First-principles data

| crystal | space group | method | result |
|---|---|---|---|
| ordered LiI$_{0.5}$Cl$_{0.5}$ | Fd$\bar{3}$m | HSE06, on the structure from r²SCAN+rVV10 | electronic contribution to the relative permittivity at the HSE06 level 3.45 |
| wolframite-type zinc molybdate | - | r2SCAN | theoretical Kane energy at the minimum direct band gap 0.47 eV |
| Li$_{3}$Ni$_{2}$ | I4$_{1}$/amd | r2SCAN | net magnetization 0.00 μ_B/atom |
| TiAuAl | P6$_{3}$/mmc | r2SCAN | lowest plasma energy ħω_p over all polarisations 1.75 eV; mean imaginary relative permittivity ε″ due to interband transitions in the 800–2500 nm range 31.9 |